Simulation summary

Task: estimate the RS-DDH result for InAl3P2Sb2 (space group Cm) (-1% biaxial strain in the (001) plane).
Answer: calculated band-gap energy 1.45 eV